## orthorhombic CdIn2SeS3 in Imm2
HSE06 hybrid DFT results
calculated band gap: 1.77 eV